Calculated properties

Crystal; Space group; Functional; Result
Ba2Pt4AgIn3; P-4m2; r²SCAN; "L* (CIELAB colour) 77; CIELAB a* (+ red, − green) 3; b* value 7; C* value in CIELAB color space 7"
PuTcB2; Pnma; r²SCAN; "magnitude of e²qQ/h at the B site 0.270 MHz; frequency of the uppermost B NQR line 0.146 MHz"